DFT results

| crystal | case | method | remark | oxygen K-edge photoabsorption cross section at peak 1 of 2 [Mb] | X-ray absorption cross-section σ at the 2nd of 2 O K-edge peaks [Mb] |
|---|---|---|---|---|---|
| amorphous InGaZnO4 generated with a cooling rate of 270 K/ps | O atom (neighbours Ga at 1.93 Å (which has 5 O), Zn at 2.04 Å (4 O), In at 2.19 Å (6 O), In at 2.22 Å (6 O)), defect-free, quenched sample 4, 1 eV broadening, energy scale calibrated to ZnO's measured peak | LAK with a full core hole on r2SCAN geometries | not checked against measurements; a learned potential made the glass | 1.24 | 0.80 |